First-principles data

According to DFT (r2SCAN), nickel incorporated on the platinum sublattice in Ta5VPt2 (P-4m2, tetragonal) (1 in 8) has a substitution energy E_sub of 1.6 eV.